Computed values

Q: What does r²SCAN give for the (10-10) surface of CoAu3Cu2Sn6 (P-3m1) (10.8 Å film) (remark: doubtful: it includes the strain energy of another functional's geometry)?
A: The γ_surf is 0.80 J/m^2.

Q: What does PBEsol give for a (010) slab of Pb3Cd2Se5 (C2/m) (slab thickness = 9.0 Å)?
A: The γ_surf is 0.28 J/m^2.